## MoPtS4 (C2/m)
rVV10 results
ΔEf: -0.46 eV/atom

## ZrWGe2 (P-6m2)
PBE results
ΔEf: 0.04 eV/atom